Calculations on ordered Zr0.5Ti0.5SnC2 (P3m1, no. 156) with r²SCAN (remark: without LO-TO splitting) yield a highest Γ-point phonon frequency of 729 cm^-1.
With MACE-MPA-0 (machine-learned potential), we obtain for L11 PdPt (R-3m, no. 166) (remark: without LO-TO splitting) a highest Γ-point phonon frequency of 198 cm^-1.
Calculations on Al2InNP2 (I-4m2, no. 119) with PBEsol (remark: without LO-TO splitting) yield a highest Γ-point phonon frequency of 483 cm^-1.
With GFN1-xTB (tight binding), we obtain for ordered Ge0.2Si0.8 (I-4m2, no. 119) (P = 1 GPa) (remark: without LO-TO splitting) a highest Γ-point phonon frequency of 449 cm^-1.